Computed values

Ra-Ba compound RaBa (No. 227) by PBEsol with the coupling to phonons → electronic specific heat coefficient γ 6.79 mJ/(mol K²)
calcium rhodium hydride CaRhH<sub>2</sub> (No. 123) by PBEsol with the coupling to phonons → electronic specific heat coefficient γ 2.66 mJ/(mol K²)
Na-Ba-Pt compound Na<sub>3</sub>Ba<sub>5</sub>Pt (No. 107) by PBEsol with the coupling to phonons → electronic specific heat coefficient γ 12.25 mJ/(mol K²)
Lu-Ir-Pd compound Lu<sub>2</sub>IrPd (No. 225) by PBEsol with the coupling to phonons → electronic specific heat coefficient γ 4.70 mJ/(mol K²)